Calculations on near-interface oxygen vacancy in a-HfO2/a-In3GaZn2O8 (0.5 Å into the amorphous In3GaZn2O8 from interface 2, total charge +1, reaction: H in the O vacancy → the vacancy + H on a nearby anion) with r2SCAN (remark: one path at one site in one model; may include a change elsewhere in the stack; the products have a lower arrangement; only H's modes are counted; not checked against measurements) yield a zero-point correction to the forward barrier (with hydrogen) of -0.053 eV, a zero-point correction to the forward barrier (with deuterium) of -0.037 eV, a zero-point correction to the reverse barrier (with hydrogen) of -0.153 eV, a zero-point correction to the reverse barrier (with deuterium) of -0.108 eV, a zero-point correction to the reaction energy (with hydrogen) of 0.100 eV and a zero-point correction to the reaction energy (with deuterium) of 0.071 eV.

Calculations on the dinickel silicide(001) surface in Pnma (outer planes as cut: Ni/Ni/Si/Ni at depths of 0.0/0.7/1.3/1.7 Å, axes: 5.0 × 3.7 × 7.0 Å) with r2SCAN+rVV10//rev-vdW-DF2 (remark: not checked against measurements) yield a work function of 4.75 eV. Experimentally, Ni2Si (Pnma) has a work function of 4.9 eV.

With r2SCAN, we obtain for N on O's site in amorphous InGaZnO4 of low density (5.24 g/cm³) (mean over sites, Fermi level at the conduction band minimum, against ½N2 and ½O2) (remark: a learned potential made the glass; not checked against measurements, and a related check on crystals missed; a single hole may be bound too weakly) a formation energy (charge 0) of 4.49 eV.

Calculations on a Zn atom (bonded to 4 O; 3.13 Å from the defect) at an O vacancy (charge +2; the missing O was bonded to 2 In and 1 Zn; nearest metals In at 2.1 Å, Zn at 2.2 Å, In at 2.3 Å, Zn at 2.9 Å and In at 2.9 Å) in amorphous ternary oxide containing indium and zinc in a mole ratio of 1 to 1 with LAK on r2SCAN geometries (remark: such values missed their lab check; a learned potential made the glass) yield a quadrupole coupling C_Q of ⁶⁷Zn of 18.4 MHz.

With transition-state theory with Eckart tunneling on ωB97M-V//ωB97X-D3(BJ), we obtain for the gas-phase protolysis GeH4 + CH3OH → GeH3OCH3 + H2 (remark: this method missed its lab check on rates) a log10 of the reaction probability per collision (100 °C, high-pressure limit) of -27.5, a log10 of the reaction probability per collision (200 °C, high-pressure limit) of -22.5, a log10 of the reaction probability per collision (300 °C, high-pressure limit) of -19.2 and a log10 of the reaction probability per collision (400 °C, high-pressure limit) of -16.8.

Calculations on the formation of Hf(N(CH3)2)F3 and SiH3F from HfF4 and SiH3N(CH3)2 by gas-phase ligand exchange with ωB97M-V//ωB97X-D3(BJ) (remark: not checked against measurements) yield a reaction enthalpy at 298 K of 25.4 kJ/mol, a Gibbs energy of reaction at 100 °C and 1 bar of 23.5 kJ/mol, a Gibbs energy of reaction at 200 °C and 1 bar of 23.7 kJ/mol, a Gibbs energy of reaction at 300 °C and 1 bar of 24.0 kJ/mol and a Gibbs energy of reaction at 400 °C and 1 bar of 24.4 kJ/mol.

With r2SCAN on r2SCAN+rVV10 geometries, we obtain for a C atom (in C10H18HfNO; bonded to 3 H and N; one of 2 alike) of the adsorbed product of the step O-Hf(C5H5)(NMe2)2* + iPrOH → O-Hf(C5H5)(NMe2)(OiPr)* + HNMe2 (earlier: HfCp(NMe2)3 binds at O-H and loses NMe2 as HNMe2) on α-cristobalite SiO2(101) with 4.9 Q³ silanols/nm² (adsorption density 0.61 nm⁻²) (remark: the product may have lower forms) a Bader charge of C (ground state) of 0.37 e, a Bader charge of C (with the core hole, counting its charge) of -0.74 e and an adsorbate's gain of Bader electrons with the core hole (which overstates the charge transfer) of 0.07.

With RPBE//rev-vdW-DF2, we obtain for the reaction Ru(tmm)* → Ru* + tmm* on Ru(10-15) (tmm: trimethylenemethane) (remark: the saddle is mainly another motion than the bond's breaking) an activation barrier from the adsorbed reactant of 0.49 eV.

With r2SCAN+rVV10//rev-vdW-DF2, we obtain for the reaction cyclo[CH2CH2CH2CH2CH2CH2CH2CH]* → cyclo[CH2CH2CH2CH2CH2CH2CHCH]* + H* on Rh(111) (remark: not checked against measurements; the slab's lower magnetic state isn't used) a reaction energy (each species adsorbed separately) of -0.62 eV.

Calculations on the etch step HF(g) → F (on 1 Hf) + H (on 1 O) (HF splitting its H-F bond, starting over Hf and O) on a-HfO2 surface, no adsorbates (surface unit cell of 1.19 nm²) with r2SCAN+rVV10 (remark: one patch of a glass that a learned potential made) yield a zero-point correction to the adsorption energy before reaction of 0.07 eV and a zero-point correction to the reaction energy (from the separated reactants to the product) of 0.11 eV.

With r2SCAN+rVV10, we obtain for tetrakis(dimethylamido)hafnium adsorbed on a full inhibitor layer of 1-octanethiol (bound by OctSH → C8H17S* + ½ H2; 6.1 per nm²), less one molecule per cell, on bare Cu(111) surface (1.48 nm² surface unit cell) (remark: not checked against measurements) a molecular adsorption energy (negative if bound) of -0.61 eV.

Calculations on cyclo[CCCHCHCH] adsorbed on Mo(111) with rev-vdW-DF2 yield a net Bader charge on the adsorbate of -1.61 e, a work function change on adsorption (one adsorbate per 1.2 nm²) of -0.27 eV and a highest harmonic wavenumber of the adsorbate of 3105 cm-1.

Calculations on r-TiO2 (rutile phase) (epitaxial (110) film at -3% misfit strain, orthorhombic Imma) with HSE06 on r2SCAN+rVV10 geometries (remark: not checked against measurements; functionals give different space groups) yield a computed band gap of 3.56 eV.

With r2SCAN+rVV10, we obtain for antiparallel bilayer PtS2 with AbC AcB stacking (P⊥ = 2 GPa, sites bottom → top, anions uppercase) (remark: not checked against measurements) an interlayer spacing between the facing atomic planes of 2.688 Å, an electrostatic potential step (vacuum above minus below) of 134.7 mV, an interlayer shear mode of rigid layers of 24.8 cm-1, an interlayer breathing mode of rigid layers of 40.2 cm-1, a mean electrostatic potential at the upper layer's atoms minus the lower's of 125.3 mV and an electron transfer from the lower layer to the upper of -5.21 ×10¹² cm⁻².

With r2SCAN-D4//ωB97X-D3(BJ), we obtain for the gas-phase dissociative electron attachment e⁻ + Ru(allyl)(CO)3 → Ru(allyl)(CO)2⁻ + CO (remark: not checked against measurements) a thermochemical threshold energy at 0 K of -0.42 eV.

Calculations on H3O⁺-assisted cleavage of the Si–O bond by HF in water for the Si(OH)2F-OSi(OH)3 cluster model of SiO2 (extra explicit H2O: 3, etchant: 1 mol/L, preassociated, mechanism: associative) with PBE0-D3(BJ)/SMD//B3LYP-D4 (remark: this method missed its lab check; the change with temperature is unreliable) yield a log10 of the Eyring rate per bond in s⁻¹ (80 °C, 1 mol/L of preassociated etchant) of 5.3.

Calculations on the gas-phase dissociative electron attachment e⁻ + n-C3F7OCH3 → C2F5⁻ + CH3OCF2 (parent molecule: heptafluoropropyl methyl ether) with PBE0-D3(BJ)//ωB97X-D3(BJ) (remark: not checked against measurements) yield a thermochemical threshold energy at 0 K of 2.01 eV.

With r2SCAN-D4//ωB97X-D3(BJ), we obtain for the gas-phase dissociative electron attachment e⁻ + GeMe(NMe2) → GeMe + NMe2⁻ (remark: not checked against measurements) a thermochemical threshold energy at 0 K of 2.73 eV.

Calculations on VBr2 in C2/m with RPBE//rev-vdW-DF2 (remark: not checked against measurements; open d shells are described poorly without a U) yield a harmonic free energy of formation at 200 °C (from solid V and Br2 gas at 1 bar) of -0.583 eV/atom, a harmonic free energy of formation at 300 °C (from solid V and Br2 gas at 1 bar) of -0.529 eV/atom and a harmonic free energy of formation at 400 °C (from solid V and Br2 gas at 1 bar) of -0.475 eV/atom.

Calculations on the reaction O-H* + Ru(EtCp)2 → O-Ru(EtCp)* + EtCpH (Ru(EtCp)2 = bis(ethylcyclopentadienyl)ruthenium) at a full inhibitor layer of (dimethylamino)trimethylsilane (bound by SiMe3(NMe2) + H* → SiC3H9* + C2H7N; 2.7 per nm²) on amorphous Al2O3 surface with an OH density of 7.2 nm⁻² (1.11 nm² surface unit cell) with HSE06-D3(BJ)//r2SCAN+rVV10 (remark: not checked against measurements; a higher saddle may lie on the way; from a constrained structure, not a true saddle; one patch of a glass that a learned potential made; the slab has a lower form) yield a transition-state energy (relative to the separated reactants) of 3.03 eV, an activation barrier (from the adsorbed state) of 3.89 eV and a shift of the transition-state energy by the inhibitor (inhibited less uninhibited surface, each at its best site) of 2.08 eV.

Calculations on CdZr in P4/nmm (geometry optimized at the r²SCAN level) with r2SCAN yield a mean Fermi velocity of 5.71 ×10⁵ m/s.

Calculations on a shorted capacitor of wurtzite Al0.67Sc0.33N (0001) between Ir-ended IrAl(001) electrodes (8 cation planes thick, ordered alloy with zigzag chains of the rarer cation, CsCl-type IrAl strained to fit the film, abrupt single-domain model, at the interface that the polarization points away from) with r2SCAN+rVV10 (remark: not checked against measurements; the electrode is strained by up to 5.7%) yield a distance from the film's outermost cations to the electrode's first plane of 2.46 Å, a buckling of the electrode's first plane of 0.21 Å, a Bader charge of the nearer half of the electrode of 1.39 e/nm², a mean Bader charge of the film's outermost N of -1.87 e and a greatest height of the film's N beyond its outermost cations of 0.73 Å.

Calculations on the second intermediate in the aqueous cleavage of the Si-N bond of Si(OSi(OH)3)(OH)2-NHSiH3 (a cluster model of nitride with silica on it) by F⁻ (3 further explicit waters, etchant at 1 mol/L, associative path; at this point: adduct) with ωB97M-V/SMD//B3LYP-D4 yield a Si-N Wiberg bond order (bond to the leaving group) of 0.41, an intrinsic atomic orbital charge on the central Si of 1.89 e, an intrinsic atomic orbital charge on the leaving N of -0.95 e and a Si-F Wiberg bond order (new bond) of 0.49.

Calculations on SiH3I on the Si-terminated (111) surface of C54-phase TiSi2 with optB88-vdW//rev-vdW-DF2 (remark: the same calculation in rev-vdW-DF2 missed its lab check on binding energies; a pose with a barely broken bond is lower; some starts fell apart, so it may be short-lived) yield a harmonic free energy of adsorption at 10 Pa (200 °C) of 0.69 eV, a harmonic free energy of adsorption at 10 Pa (300 °C) of 0.92 eV and a harmonic free energy of adsorption at 10 Pa (400 °C) of 1.14 eV.

With PBEsol (partly with r2SCAN force constants) + T-matrix and Boltzmann transport, we obtain for interstitial Zn in C in Fd-3m (neutral, 1e20 defects/cm³) (remark: the same calculation in r2SCAN missed its lab check; from a small supercell, whose images affect the defect strongly) a lattice thermal conductivity at 300 K (with only the defect's force-constant change, as if it had no mass) of 640 W/(m K).

With r2SCAN with HSE06 band edges + a polaron self-interaction correction, we obtain for Al on In's site in bixbyite In2O3 in Ia-3 (on the 8a site with 6 O neighbours at a mean 2.18 Å) (remark: a charge may not be stable) a zero phonon line (electron capture at charge +1) of 2.06 eV, a relaxation energy (electron capture at charge +1) of 0.80 eV, a mean phonon energy (electron capture at charge +1) of 51 meV, a lower bound on the Huang Rhys factor (electron capture at charge +1) of 15.5, a classical barrier to nonradiative capture (electron capture at charge +1) of 0.49 eV and an emission width at 300 K (electron capture at charge +1) of 0.55 eV.

Calculations on gaseous Al(O)H (name: hydridooxoaluminium) with r2SCAN-D4//ωB97X-D3(BJ) (remark: not checked against measurements) yield a vertical ionization energy of 10.00 eV, an adiabatic ionization energy of 9.74 eV, an adiabatic electron affinity of 1.17 eV and an anion vertical detachment energy of 1.75 eV.

With r2SCAN+rVV10, we obtain for trimethylamine adsorbed on a-Si3N4 with an areal density of 4.3 per nm² for NH2 and 4.3 per nm² for NH (1.16 nm² surface unit cell) (remark: not checked against measurements; one patch of a glass that a learned potential made; the slab has a lower form) a molecular adsorption energy (negative if bound) of -0.56 eV.

With B2GP-PLYP-D3(BJ)//ωB97X-D3(BJ), we obtain for dissociative electron capture by gaseous AlCl2 to give AlCl⁻ and atomic chlorine (remark: not checked against measurements) a thermochemical threshold energy at 0 K of 2.90 eV.

With HSE06, we obtain for K substituting for Zn in wurtzite zinc(II) oxide in P63mc (lowest-energy configuration for each charge state) (remark: not checked against measurements) a transition level above the valence band top at a hydrostatic volume change of -1.5% (0/-1) of 0.363 eV, a transition level above the valence band top at a hydrostatic volume change of +1.5% (0/-1) of 0.426 eV, a transition level above the valence band top at -2% biaxial strain in the (001) plane (0/-1) of 0.333 eV, a transition level above the valence band top at +2% biaxial strain in the (001) plane (0/-1) of 0.458 eV, a transition level above the valence band top at -1% strain under uniaxial stress along [100] in the most favourable orientation (0/-1) of 0.376 eV and a transition level above the valence band top at +1% strain under uniaxial stress along [100] in the most favourable orientation (0/-1) of 0.392 eV.

With transition-state theory on rev-vdW-DF2//r2SCAN+rVV10 (no better than guessing on published processes), we obtain for the initial uptake of MoCl5 after the inhibitor butanal (100 Pa; a full layer wherever it stays) on adsorbate-free Mo(110) paired with AlN(0001) bearing one NH2 or NH3 on each surface Al atom in a 3:1 ratio (P_prec = 10 Pa) (remark: this method missed its lab check on sticking probabilities; first steps on ideal surfaces, not a film's selectivity; the limits are for a further step that takes 1 s or no time; this approach missed its lab check on selectivity; uptake on AlN is rough; uptake on Mo(110) is rough) a lower limit of log10 of the uptake rate on Mo(110) over that on AlN (400 °C) of -4.4, a lower limit of log10 of the uptake rate on Mo(110) over that on AlN (550 °C) of -6.0, a upper limit of log10 of the uptake rate on Mo(110) over that on AlN (400 °C) of -0.7 and a upper limit of log10 of the uptake rate on Mo(110) over that on AlN (550 °C) of -0.5.

Calculations on Hf0.5Zr0.5O2 with the monoclinic P21/c structure, Co acceptors on 6.25% of the cation sublattice, O-site vacancies (3.12%) providing charge compensation (unstressed, disorder represented by a single Hf15Zr15Co2O62 quasirandom cell) with r2SCAN+rVV10 yield a mean Born effective charge of Co of 2.23 e, a mean Born effective charge of Hf of 5.14 e, a mean Born effective charge of Zr of 5.22 e and a mean Born effective charge of O of -2.58 e.